Calculated properties

copper(I) gallium oxide (Cmcm, No. 63) / PBEsol (remark: doubtful: two programs disagree under PBEsol) / mh* (harmonic average over directions) 3.380 m_e
CdAl4As4Se (Cm) / r²SCAN / mh* (harmonic average over directions) 0.315 m_e / median energy of optical transitions 4.929 eV
B4P2AsSb (P-4m2, No. 115), neutral V_{P} center, 32 atoms per supercell, pure elements as reference / r²SCAN (remark: doubtful: the cell, or its vacuum, may be too small for this result) / defect formation energy 4.94 eV
Mg3Rh2Cu (P4/mmm), (101) surface, 11.9 Å film / PBEsol / mean density of states in a window of roughly ±0.2 eV centred on EF 0.437 states/eV per atom